DFT results

When Cs3PdF5 (space group P4/mbm) is calculated with rSCAN, the calculated minimum direct band gap is 2.617 eV.